Compound & System & Functional & Remark & Result \\
\hline
e + Si(CF3)Cl3 → CF3 + SiCl3+ + 2e (dissociative ionization, gas phase) & - & CCSD(T)//ωB97X-D3(BJ) & not checked against measurements & thermochemical threshold at 0 K 11.50 eV \\
Cl⁺ fragment ion production via e⁻ + CHClBrI → CHBrI + Cl⁺ + 2e⁻ in the gas phase & - & CCSD(T)//ωB97X-D3(BJ) & - & thermochemical threshold at 0 K 16.01 eV \\
gaseous Al(SiH3)Cl2 & name: dichloro(silyl)aluminium & ωB97M-V//ωB97X-D3(BJ) & - & energy change on structural relaxation of the cation after vertical ionization -0.88 eV; energy change of the anion on relaxation from the neutral geometry -0.89 eV \\
gaseous Si(nPr)F3 & name: trifluoro(propyl)silane & ωB97M-V without VV10//ωB97X-D3(BJ) & - & net dipole moment 2.62 D \\
platinum cluster (n = 6) on a bare monoclinic-phase HfO2(-111) substrate & lowest form found, unreacted with the surface & HSE06+D3(BJ)//r2SCAN+rVV10 & the same calculation in r2SCAN+rVV10 missed its lab check; rests on an intact structure that is metastable against reacting with the surface & binding energy per atom relative to isolated adatoms (positive = bound) 1.28 eV; average energy per atom needed to remove all atoms of the cluster from the surface to vacuum as free atoms 4.06 eV; fragmentation energy into adsorbed clusters of 4 and 2 atoms 1.40 eV \\
clean tungsten (110) surface & (cyclopentadienyl)tris(dimethylamido)zirconium adsorbed on a full inhibitor layer of aniline (bound by aniline → C6H6N* + ½ H2; 2.0 per nm²), less one molecule per cell,, 1.48 nm² cell, gas at 10 Pa & transition-state theory on rev-vdW-DF2//r2SCAN+rVV10 & not checked against measurements; with estimated vibrations & log₁₀ of the equilibrium fractional surface coverage of the undissociated molecule at 250 °C, reactions excluded -7.3 \\
the gas-phase dissociation GaOCl → GaO + Cl & - & CCSD(T)//ωB97X-D3(BJ) & not checked against measurements & bond dissociation energy (BDE) at 0 K 3.73 eV \\
amorphous InGaZnO4 (a-InGaZnO4) & O atom (neighbours Ga at 1.91 Å (which has 5 O), In at 2.11 Å (5 O), In at 2.15 Å (6 O); 2.41 Å from the defect) at an O vacancy (charge 0; the missing O was bonded to 1 In and 3 Ga; nearest metals Ga at 1.8 Å, Ga at 2.3 Å, Ga at 2.3 Å, In at 2.4 Å and Ga at 3.6 Å) & r2SCAN meta-GGA & such values missed their lab check; a learned potential made the glass; it may ionize in a larger cell & C_Q(¹⁷O) 6.19 MHz; EFG tensor asymmetry 0.08 \\
elementary step Co(CH3NC(CH3)NCH2)(ads) → Co(ads) + CH3NC(CH3)NCH2(ads) on the Co(0001) surface & - & harmonic transition-state theory on optB88-vdW//rev-vdW-DF2 & the same calculation in rev-vdW-DF2 missed its lab check on barriers & lg(k_fwd/s⁻¹) at 200 °C 6.9; lg(k_fwd/s⁻¹) at 300 °C 7.8; lg(k_fwd/s⁻¹) at 400 °C 8.5; common logarithm of the rate constant of the back reaction in s⁻¹ per site, at 300 °C and unit coverages 10.1 \\
pair of neutral Si and Kr atoms in vacuum & lowest electronic state found, relative to the separate atoms & scalar-relativistic LDA & not checked against measurements & pair interaction energy at an interatomic distance of 0.2 Å 9495.8 eV; pair interaction energy at an interatomic distance of 0.25 Å 5897.2 eV; pair interaction energy at an interatomic distance of 0.3 Å 3831.4 eV; pair interaction energy at an interatomic distance of 0.35 Å 2612.3 eV; pair interaction energy at an interatomic distance of 0.4 Å 1863.5 eV; pair interaction energy at an interatomic distance of 0.45 Å 1379.0 eV \\
Pca2_1 Hf0.5Zr0.5O2 (001) slab in vacuum (2 cation layers) & polar axis c, Hf and Zr in alternate planes, in-plane lattice relaxed, with areas as cut, bare, faces named by its polarization as cut & r2SCAN+rVV10 & not checked against measurements; the film left that phase as it relaxed, and what it became depends on the search & surface excess energy per unit area relative to the parent crystal, averaged over both sides 1.028 J/m^2; energy with respect to the bulk monoclinic (P21/c) phase 888.0 meV per cation; vacuum level step across the film (positive-polarization side minus negative-polarization side) 0.00 eV \\
bare (100) surface of TiN & ordered monolayer of the amine C8H19N (R-NH2 → RNH2*, R = octyl) & r2SCAN+rVV10 on rev-vdW-DF2 geometries & not checked against measurements; a small difference, which magnifies errors & reaction energy per additional molecule as coverage goes from 3.20 to 3.74 nm⁻² (negative if favourable) -1.4 eV; reaction energy per additional molecule as coverage goes from 3.74 to 4.48 nm⁻² (negative if favourable) -1.1 eV \\
Dy-doped polar orthorhombic HfO2 (Pca2₁) with Dy on 6.25% of cation sites and charge-compensating vacancies on 1.56% of O sites & stress-free, one quasi-random Hf30Dy2O63 cell, single domain, axis 1 the long one and 3 along the polarization as counted from fluorite & DFT-LDA & not checked against measurements & stress-form piezoelectric constant (e33) -1.42 C/m²; stress-form piezoelectric constant (e31) -1.04 C/m²; stress-form piezoelectric constant (e32) -1.33 C/m²; stress-form piezoelectric constant (e15) -0.11 C/m²; stress-form piezoelectric constant (e24) 0.68 C/m² \\
reaction Mo(PhMe)2(g) + 7 N2H4(g) → Mo(s) + 14 HCN(g) + 15 H2(g) & - & r2SCAN+rVV10//rev-vdW-DF2 & this method missed its lab check, putting depositions too far uphill & ΔE_elec of reaction 18.77 eV; Gibbs reaction energy at 200 °C, all gases at 1 bar each 0.26 eV; Gibbs reaction energy at 300 °C, all gases at 1 bar each -2.72 eV; Gibbs reaction energy at 400 °C, all gases at 1 bar each -5.75 eV \\
cubic indium oxide & pair made of oxygen-site nitrogen and the indium vacancy, charge +2, on the In site with 6 O at 2.13 to 2.23 Å, atom: N with 2 O at 1.26 to 1.27 Å, part of the defect & r2SCAN meta-GGA & - & ground-state q_Bader(N) 0.63 e \\
loss of H⁺ from H3NSO3 to give H2NSO3⁻ in water & ligand, in any protonation state: sulfamate & ωB97M-V/SMD//B3LYP-D4 with 12 explicit outer waters & the method's mean absolute error on like measurements is 1.1 log units & −log K_a at 25 °C 0.8; standard reaction Gibbs energy at 25 °C 4.7 kJ mol⁻¹ \\
cubic perovskite strontium titanate & tungsten interstitial defect & DD-RSH-CAM & a lower state may be missing; an unsure finite-size correction; this method missed its lab check on levels & zero-phonon line for hole capture in charge state +5 2.38 eV; d_FC (hole capture, initial charge state +5) 0.98 eV; average phonon energy for hole capture in charge state +5 67 meV; Huang–Rhys factor S (lower bound, hole capture, q = +5) 14.6; classical activation energy for non-radiative capture of a hole by the defect with charge +5 0.50 eV; PL band maximum ħω_max for radiative capture of a VBM hole in charge state +5 1.40 eV \\
prereactive complex for MoO2Br2(g) + SiH3NHSiH3(g) → MoO(N(SiH3)2)(OH)Br2(g) & singlet; second reactant: a molecular model of an imide bridge; surface modeled: silicon nitride & ωB97X-D3(BJ) & - & hydrogen–nitrogen distance for the bond that the reaction cleaves 1.02 Å; Mayer bond order of the H–N bond broken in the reaction 0.89; r(Mo–N) for the bond made in the reaction 2.28 Å; Mayer bond order of the Mo–N bond formed in the reaction 0.44; r(H–O) for the bond made in the reaction 3.13 Å; Mayer bond order of the H–O bond formed in the reaction 0.00 \\
Cu atom inserted into amorphous Ta50N32O18 & relaxed from the largest voids, mean over sites & PBEsol on r2SCAN geometries & the same calculation in r2SCAN missed its lab check; a learned potential made the glass; the glass settled further at some sites; single hops understate the barrier to diffusion & energy barrier of the most facile single hop 0.73 eV; insertion energy at the transition state of the easiest hop, with respect to bulk Cu 1.73 eV \\
surface dissociation step SiHCl3* + * → SiHCl2* + Cl* on Co/Si-terminated CoSi2(110) & - & optB88-vdW//rev-vdW-DF2 & the same calculation in rev-vdW-DF2 missed its lab check; it probably has a faster way to split & intrinsic activation energy of the surface step, from the adsorbed reactant 0.46 eV; transition-state energy relative to the gas-phase reactant -0.07 eV \\
reaction Ru(PhEt)(chd)(g) + 8 O2(g) → Ru(s) + C6H6(g) + 8 CO2(g) + 6 H2(g) & PhEt: ethylbenzene, chd: 1,3-cyclohexadiene & ωB97M(2) with measured sublimation enthalpies & the same calculation in ωB97M-V missed its lab check & heat of reaction at 298 K (ΔH) -32.70 eV \\
aqueous conversion of [ZrF(OH)(H2O)6]²⁺ (dodecahedral, singlet) to [ZrF(OH)(H2O)4]²⁺ (octahedral, singlet) & balanced by liquid water & ωB97M-V/SMD//B3LYP-D4 with no outer waters & not checked against measurements & Gibbs energy change under standard-state conditions at 25 °C 5.2 kJ mol⁻¹ \\
low quartz (silica) & silicon-site rhenium, net spin 4 μB at charge -1 and 3 μB at charge -2, in a metastable form at charge -2 & r2SCAN meta-GGA & the spin is unsure; a lower electronic state was found; one vibration describes it poorly; such barriers missed their lab check, and real ones can be far lower & electron capture barrier E_b (classical, CCD, initial charge state q = -1) 0.42 eV \\
gaseous InH2(SMe) & name: dihydrido(methanethiolato)indium & binary-encounter-Bethe (BEB) theory on Hartree-Fock orbitals with an ωB97M-V threshold & not checked against measurements & Maxwellian-averaged ionization rate coefficient at an electron temperature of 2 eV 5.1e-16 m³/s; Maxwellian-averaged ionization rate coefficient at an electron temperature of 3 eV 3.6e-15 m³/s; Maxwellian-averaged ionization rate coefficient at an electron temperature of 5 eV 2e-14 m³/s; Maxwellian-averaged ionization rate coefficient at an electron temperature of 10 eV 9.2e-14 m³/s \\
C2H5* → CH3* + CH2* on Si-terminated NiSi2(111) & - & r2SCAN+rVV10//rev-vdW-DF2 & not checked against measurements & ΔE_rxn (species adsorbed separately) 0.42 eV \\
layer of adsorbed Cl atoms on Mo/Si-terminated tetragonal MoSi2(110) & 1.25 nm² cell & optB88-vdW//rev-vdW-DF2 & not checked against measurements & adlayer formation energy per adsorbate at 0.8/nm², with gas-phase Cl2 as the reference state -2.36 eV; adlayer formation energy per adsorbate at 3.2/nm², with gas-phase Cl2 as the reference state -2.23 eV; adlayer formation energy per adsorbate at 5.6/nm², with gas-phase Cl2 as the reference state -2.14 eV; adlayer formation energy per adsorbate at 7.2/nm², with gas-phase Cl2 as the reference state -1.98 eV; adlayer formation energy per adsorbate at 8.8/nm², with gas-phase Cl2 as the reference state -1.86 eV; adlayer formation energy per adsorbate at 9.6/nm², with gas-phase Cl2 as the reference state -1.80 eV \\
symmetric Σ5 [001] tilt grain boundary on the (310) plane of CsCl-type NiAl containing Mn in place of Al & 1.29 solute atoms per nm² & LDA + Landauer transport & the same calculation in r2SCAN missed its lab check on pure metals' clean boundaries; what a magnetic solute adds depends strongly on the functional; may not be converged & Δγ_GB (specific resistance change from the clean GB) 0.045 fΩ m²; areal resistance 0.594 fΩ m²; mean reflection coefficient for electrons 37.5 %; conductance per area from the Landauer formula 0.6308 ×10¹⁵ S/m² \\
oxygen-deficient Ba-doped rutile TiO2 (1 Ti-site Ba and 1 O vacancy in 12 f.u.) & lowest arrangement found, stress-free, space group P1, the ideal rutile cell's axes a ≤ b & DFT (PBEsol) & the same calculation in r2SCAN+rVV10 missed its lab check; the rutile cell is probably only metastable; the rutile cell is partly reconstructed; the rutile cell can't hold a distortion that may lower it; the cell is polar, so this may be a frozen ferroelectric's response; undoped rutile TiO2 comes out much too soft & soft phonon frequency for polarization along a 161 1/cm; soft-mode frequency along the b axis 160 1/cm; wavenumber of the soft transverse optical phonon polarised along c 99 1/cm; relative contribution of the soft mode to the lattice dielectric constant along a 0.20; Δε_soft/ε_ion along b 0.14; soft-mode dielectric strength normalised to the sum over all polar phonons (E ∥ c) 0.15 \\
e + Ni(CO)(N2) → CO + Ni(N2)+ + 2e (dissociative ionization, gas phase) & - & r2SCAN-D4//ωB97X-D3(BJ) & not checked against measurements & thermochemical threshold at 0 K 10.30 eV \\
a Si dangling bond (backed by three Si) near the interface of Al2O3 on Si(001) & 0.9 Å into the Si from interface 1, the upper (001) face of Si against Al2O3, total charge 0, reaction: Si-H + H2O → Si-OH + H2 & RPBE & one path at one site in one model; a route with other bond changes is lower; not checked against measurements & saddle-point energy measured from the neutral passivated site and a gas-phase H2O molecule at infinite separation 2.33 eV \\
molecular O2 trapped interstitially in an amorphous In/Ga/Zn oxide, In:Ga:Zn = 1:1:4 & at a site beside a void where it rests at charge 0 as a triplet O2 molecule, with O bonded to no metal, and O bonded to Zn at 2.38 Å & HSE06 hybrid DFT & a learned potential made the glass; not checked against measurements, and a related check on crystals missed; one site in one model & U_eff 0.27 eV \\
zinc-blende boron phosphide & boron-site hafnium, charge +1, Hf relaxed off the site & DFT (PBEsol) & from a small supercell, whose images affect the defect strongly & Hf–P distance for the 3 nearest P atoms among the neighbors of Hf and of its initial site 2.32 Å; Hf–P stretching force constant for the 3 nearest P atoms among the neighbors of Hf and of its initial site 17.5 eV/Å²; Hf–B distance for the 3 nearest B atoms among the neighbors of Hf and of its initial site 2.54 Å; Hf–B stretching force constant for the 3 nearest B atoms among the neighbors of Hf and of its initial site 2.9 eV/Å²; 4th shortest Hf···P contact distance among P atoms adjacent to Hf or to its initial position 2.72 Å; Hf–P bond-stretching force constant (4th closest P atom among the neighbours of Hf and of its original site) 3.9 eV/Å² \\